monoclinic SnPtGe in P2_1/c, #14, H_i by DFT-r2SCAN → E_b of one added H atom -0.35 eV, partial atomic volume of a single added H atom 2.7 Å³, ΔM_tot of the cell on adding one H atom 0.00 μ_B
monoclinic PaCsO3 in C2/m, #12 by DFT-r2SCAN → elongation of the Wulff shape 1.13, flatness of the crystal's equilibrium form 1.58, dominant facet family's share of the equilibrium crystal shape (ECS) area 47 %, average surface energy of the equilibrium crystal shape 0.43 J m-2, 5 nm particle formation energy -3.165 eV atom⁻¹, sphericity of the equilibrium crystal shape 0.82